Computed values

wurtzite ZnO, clean (10-10) surface, ordered monolayer of the thiol C6H5F9S (R-SH → RS* + H*, R = 1H,1H,2H,2H-perfluorohexyl, H* on a surface anion), 2.98 molecules/nm², 1 per cell by rev-vdW-DF2 → tail gauche bond count 0 per cell, average number of molecule–surface bonds 2 per molecule, average S–Zn bond length (molecule–surface) 2.40 angstrom